Computed values

formula & space group & theory & remark & result \\
\hline
CaN2 & I4/mmm & DFT (r2SCAN) & - & R(450 nm) 58 %; R(550 nm) 47 %; R(633 nm) 62 %; R(650 nm) 63 % \\
TiMn2Ga4 & #139 & DFT (r2SCAN) & - & 4p-projected electron count per Ga site in the occupied bands 2.4; band center ε_4p − EF of occupied Ga states -4.02 eV \\
marcasite-type ruthenium diantimonide & - & DFT (r2SCAN) & - & EFG Vzz (Ru) 14.4 ×10²¹ V/m²; Ru quadrupolar asymmetry parameter ηQ 0.83; Ru quadrupolar coupling magnitude 160 MHz; maximum ruthenium nuclear quadrupole resonance (NQR) frequency 43.6 MHz; EFG Vzz (Sb) -25.2 ×10²¹ V/m²; Sb quadrupolar asymmetry parameter ηQ 0.67 \\
La3NiWO6S3 & P63/m & DFT (r2SCAN) & - & ρ_calc 6.67 g/cm³ \\
Y2Cu3Si & #25 & DFT (r2SCAN) & metallic, and in good metals electrons carry most of the heat & Pugh's ratio B/G 2.51; longitudinal wave velocity 4.83 km/s; transverse sound velocity 2.46 km/s; average elastic wave velocity vm 2.76 km/s; Debye temp. 311 K; lower limit of lattice thermal conductivity 0.78 W m-1 K-1 \\
C4H5DyN2O7S & #14 & r2SCAN+rVV10 & 4f levels left out & energy above the hull (EAH) 92 meV/atom; ρ_calc 3.18 g/cm³ \\
K2CaCeTe4 & #10 & r2SCAN+rVV10 & - & minimum Ce–Te interatomic distance 3.06 Å; minimum Ca–Te interatomic distance 3.18 Å; minimum K–Te interatomic distance 3.45 Å \\
MgPd8 & #139 & DFT (r2SCAN) & - & mean atomic volume 15.0 Å³/atom \\